Simulation summary

| Crystal | Symmetry | System | Functional | Remark | Result | experimental value |
|---|---|---|---|---|---|---|
| BaRuNiAs2 | I-4m2 | neutral ruthenium vacancy, calculated in a cell of 25 atoms | DFT (PBEsol) | - | N(E) within ~0.4 eV of EF 0.663 states/eV per atom | - |
| ZnCr2O4 | I41/amd | neutral oxygen vacancy, 28-atom supercell, elemental reference states | DFT (PBE) | - | formation energy 4.53 eV | - |
| ordered Ge0.5Si0.5O2 | C2221 | silicon-site antimony, substitution level 1/4 | r2SCAN+D3(BJ) | - | cell spin magnetic moment 1 μB; maximum site-projected spin moment 0.229 μB | - |
| MoWO6 | P4/mmm | - | PBEsol0 | doubtful: it includes the strain energy of another functional's geometry | mixing enthalpy with respect to Pm-3m WO3 and Pm-3m MoO3 1.479 meV/atom | - |
| ordered Cd0.75Hg0.25S | P3m1 | neutral cadmium vacancy (site 2 of 3), 32-atom supercell, elemental reference states | PBE+D3 | doubtful: it includes the strain energy of another functional's geometry | formation energy 4.11 eV | - |
| Pd3Ir2PtGe3 | Pm | - | DFT (PBEsol) | - | mass density 13.85 g/cm³; mean nearest-neighbour (NN) spacing 2.474 Å; unit-cell parameter a 6.430 Å; lattice constant b 3.702 Å; c 6.455 Å; conventional-cell β 119.4 ° | - |
| (110)-oriented WGeSi surface | I4mm | t_film = 11.6 Å | DFT-LDA | - | N(E) within ~0.2 eV of EF 0.611 states/eV per atom | - |
| (010)-oriented CoFe surface | Cmmm | t_film = 4.0 Å | DFT (PBEsol) | - | work function 4.98 eV | - |
| beta-Si3N4 | P63/m | nitrogen-site carbon (site 1 of 2), substitution level 1/16 | PBE+D3(BJ) | doubtful | cell spin magnetic moment 1 μB | - |
| (110)-oriented ZB GaAs surface | - | t_film = 12.2 Å | r2SCAN meta-GGA | doubtful: it includes the strain energy of another functional's geometry | surface energy σ 0.72 J/m2 | surface energy = 0.86 J/m² (zinc-blende, (110) face) |
| HfZrSe2Te2 | Pm | 2D sheet, layer number N = 1 | DFT (PBE) | - | N(E) within ~0.2 eV of EF 0.210 states/eV per atom | - |
| ordered Ge1.5Si1.5N4 | Imm2 | - | PBE0 | - | calculated max. energy gap near EF 4.233 eV; calculated HOMO-LUMO gap 4.233 eV | - |
| Si3GeSn2 | Cm | (010) surface, 4.1 Å film, hydrogen-capped | r2SCAN meta-GGA | - | EA 3.09 eV | - |
| ErPt5 | Cmmm | - | DFT (PBEsol) | - | net magnetization 0.43 μ_B/atom | - |
| Mg4AsBr3Cl2 | P31m | bromine-site tellurium, substitution level 1/9 | DFT (PBEsol) | - | calculated max. energy gap near EF 1.372 eV; calculated HOMO-LUMO gap 0.000 eV | - |
| Sc2TiSiO7 | Cm | - | SevenNet-0+D3(BJ) (machine-learned potential) | - | lowest zone-centre optic mode frequency (negative when imaginary) 126.2 1/cm | - |
| (11-20)-oriented ordered In0.4Ga0.6As surface | R3m | t_film = 4.1 Å | DFT (PBEsol) | - | surface energy σ 0.48 J/m2 | - |
| MgCdZn2Se4 | Cm | - | DFT (PBEsol) | - | E_form -0.76 eV/atom | - |
| (100)-oriented HfTi5N6 surface | C2/m | t_film = 9.0 Å | r2SCAN meta-GGA | - | N(E) within ~0.2 eV of EF 0.327 states/eV per atom | - |
| BaFe2PAs | I4mm | Cs substituting for Ba, 1 in 5 | r2SCAN meta-GGA | - | substitutional energy 1.93 eV | - |
| ordered SnS0.5Se1.5 | Pc | 2D sheet, layer number N = 1 | optB88-vdW | doubtful | IP 6.29 eV | - |
| ordered Si0.5Ge0.25Sn0.25 | P3m1 | neutral antisite silicon on the germanium sublattice, calculated in a cell of 36 atoms | DFT (PBEsol) | - | average outward breathing displacement of the defect's nearest neighbours -0.041 Å; maximum atomic displacement in the host lattice 0.045 Å | - |
| ScInO3 | C2/m | - | DFT (PBE) | - | mass density 5.308 g/cm³; mean nearest-neighbour (NN) spacing 2.071 Å; unit-cell parameter a 11.99 Å; lattice constant b 3.251 Å; c 6.946 Å; conventional-cell β 106.3 ° | - |
| ordered Al0.25Ga0.75As | Pm-3m | - | SCAN | - | E_form -0.04 eV/atom | - |
| (11-20)-oriented rhombohedral GeSe surface | R3m | t_film = 3.9 Å | DFT (PBEsol) | - | calculated band gap 0.82 eV | bulk GeSe (orthorhombic): band gap = 1.2 eV (approximate value) |
| RbZnBr3 | P63/mmc | - | RPBE | - | calculated band gap 3.42 eV | - |
| PbMg5S2Se4 | Cm | - | DFT (PBEsol) | - | E_form -1.09 eV/atom | - |
| Al6Ga2Te3Se5 | Pm | - | r2SCAN+D3(BJ) | - | mass density 4.125 g/cm³; mean nearest-neighbour (NN) spacing 2.498 Å; unit-cell parameter a 6.702 Å; lattice constant b 3.876 Å; conventional-cell β 90.00 °; mean interatomic distance between aluminum and its 4 nearest neighbouring atoms 2.534 Å | - |
| AlB4N5 | R3m | Si substituting for B (site 2 of 4), 6.25% Si | DFT (PBE) | - | unit-cell parameter a 2.700 Å; c 33.40 Å; average distance from the dopant site to its 4 nearest neighbors 1.730 Å; volume change per atom 2.568 % | - |
| antifluorite Na2O | - | sodium-site lithium, substitution level 1/32 | r2SCAN+D3(BJ) | - | substitutional energy -0.42 eV | - |
| HfNbN2 | Pmmn | - | PET-OMAD-S (machine-learned potential) | - | atomic volume 10.9 A^3/atom | - |
| TaNb7C2N2 | Pm | - | PET-OMat-S (machine-learned potential) | - | bulk modulus 218 GPa | - |